First-principles data

According to r2SCAN, Al3Ba3Ga2 (No. 194) has an electron–phonon mass-enhancement parameter λ of 0.61, a percentage of the electron-phonon coupling constant λ from the three lowest branches of 12 %, a superconducting transition temperature of 1.9 K, a superconducting Tc from anisotropic theory of 1.9 K, a McMillan T_c of 2.3 K and an Allen-Dynes superconducting critical temperature of 2.3 K.
At the r2SCAN level, SnW2O8 (P2/c) (at 300 K) shows a frequency at 50% cumulative lattice thermal conductivity of 47 cm⁻¹ and a frequency at 90% cumulative lattice thermal conductivity of 136 cm⁻¹.
At the r2SCAN with spin–orbit coupling level, Tb2MgGe2 (P4/mbm) (remark: The undoped crystal's own electrons and holes change the coefficient by 10 μV/K or more up to 10²¹ per cm³ at 300 K, up to 10²¹ at 600 K and up to 10²¹ at 900 K, and the second set's often at heavier doping and lower temperature too. Those values hang on the overlap, and on giving electrons and holes the same relaxation time. r2SCAN can close a real gap. In the DFT code and without spin-orbit coupling, HSE06 gives these bands no gap) shows an intrinsic Seebeck coefficient at 300 K of 3 uV/K, an intrinsic Seebeck coefficient at 600 K of 5 uV/K and an intrinsic Seebeck coefficient at 900 K of 6 uV/K.
At the r2SCAN+rVV10 level, GeS2Se2Sr2 (No. 11) shows a Sr root mean square displacement (1D RMSD) at 0 K of 0.048 Å, a Ge root mean square displacement (1D RMSD) at 0 K of 0.041 Å, a Se root mean square displacement (1D RMSD) at 0 K of 0.052 Å and a S root mean square displacement (1D RMSD) at 0 K of 0.054 Å.
According to r2SCAN, alpha-F4Hf (for T = 600 K) has a κ_L of 3.0 W/(m K), an isotopically pure lattice thermal conductivity of 3.0 W/(m K), a κ_ph with boundary scattering for 100 nm grains of 2.7 W/(m K), a phononic thermal diffusivity of 0.92 mm²/s, a constant-volume heat capacity of 3.31 MJ/(m³ K) and a heat-capacity-weighted anharmonic phonon linewidth as a percentage of frequency of 5.5.
According to r2SCAN+U, spinel CoO4Rh2 (for T = 300 K) has a cutoff frequency for 50% of the phonon heat transport in 100 nm grains of 125 cm⁻¹ and a cutoff frequency for 90% of the phonon heat transport in 100 nm grains of 243 cm⁻¹.
At the r2SCAN level, C2CoEr (No. 38) shows a plasma frequency of 2.3 eV, a r.m.s. band velocity at the Fermi level of 0.25 ×10⁶ m/s, an electron–phonon coupling-weighted log-average phonon energy ħω_log of 33 meV, a coupling-weighted RMS phonon energy of 47 meV, a λ⟨(ħω)²⟩ of 620 meV² and a phonon energy at 50% of the integrated e-ph coupling strength λ of 33 meV.
At the r2SCAN level, Ge2NiTb (No. 63) shows an ω_p (E ∥ a) of 5.1 eV, an ω_p (E ∥ b) of 3.6 eV and a Drude plasma energy ħω_p in the c direction of 5.0 eV.